Simulation summary

compound & system & functional & remark & minimum segregation energy over all sites, relative to the most stable bulk Ru site (negative if bound) [eV] \\
\hline
Al at the (11-21)[1-100] symmetric tilt grain boundary in hcp Ru & 1.19 solute atoms per nm² & DFT-PBEsol & the same calculation in r2SCAN missed its lab check & -0.60 \\